Simulation summary

r²SCAN with half a core hole gives an O atom (neighbours Ga at 1.84 Å (which has 4 O), Zn at 1.94 Å (4 O), In at 2.14 Å (5 O)) in a-InGaZnO4 (low density, 4.75 g/cc) (pristine structure from quench run 1, 1 eV line broadening, absolute energy scale set by the measured peak of ZnO) (remark: not checked against measurements; a learned potential made the glass) an oxygen K-edge photoabsorption cross section at peak 1 of 5 of 0.96 Mb, an O K-edge XAS intensity at the top of peak 2 of 5 (as a cross section) of 1.09 Mb, an O K-edge NEXAFS cross section at the 3rd of 5 maxima of 0.84 Mb, a maximum cross-section of the 4th of 5 peaks in the O K-edge absorption spectrum of 0.50 Mb and a maximum cross-section of the 5th of 5 peaks in the O K-edge absorption spectrum of 0.60 Mb.